Calculated properties

With hybrid DFT (HSE06), we obtain for the (11-20) surface of RbKAg2Te2 (P-3m1) (7.1 Å film) an electron affinity of 2.7 eV. Calculations on Rh₃Ni(100) (I4/mmm, #139) (5.6 Å thick film) with DFT (PBEsol) yield a surface energy of 2.7 J/m². With DFT (LDA), we obtain for lead at the germanium position in Sc₄GeS₂ (P2₁/m, #11) (substituted fraction x = 1/4) a density of states within about 0.4 eV of the Fermi level of 0.685 states/eV per atom. Calculations on the (100) surface of SrZn2InGa (I4mm) (6.6 Å film) with hybrid DFT (HSE06) yield a work function of 3.6 eV. With DFT (PBEsol), we obtain for LiUO₃(112̄0) (R3c, #161) (10.8 Å thick film) a mean distance to the nearest neighbour of 1.971 Å, a distance between the film's outermost nuclei of 9.885 Å and a shortest distance between two atoms of 1.898 Å. Calculations on a neutral Al-on-La antisite in La3RhAl3Ge2 (P31m) (27-atom cell) with DFT (r2SCAN) yield a density of states within about 0.4 eV of the Fermi level of 0.404 states/eV per atom. With DFT (r2SCAN), we obtain for Al substituting for Zn in MgPd9Zn2 (P4/mmm) (1 in 8) a density of states within about 0.4 eV of the Fermi level of 0.807 states/eV per atom. Calculations on Y₄Ni₈AlGaGe₆ (I4̄2m, #121) with r2SCAN+rVV10 yield a density of states within about 0.4 eV of the Fermi level of 0.568 states/eV per atom and an energy of mixing from Y2Ni4GaGe3 and Y2Ni4AlGe3 in the P-4m2 structure of -0.400 meV/atom.